DFT results

Calculations on NaMg3AlMo5O20 [P-1, No. 2] with r2SCAN yield an electrons per atom (filled shells, Al 3p) of 0.6, a band centre from the valence band top (filled shells, Al 3p) of -4.30 eV, an electrons per atom (filled shells, Mo 4d) of 3.4, a band centre from the valence band top (filled shells, Mo 4d) of -3.76 eV, an electrons per atom (filled shells, O 2p) of 4.9 and a band centre from the valence band top (filled shells, O 2p) of -2.11 eV.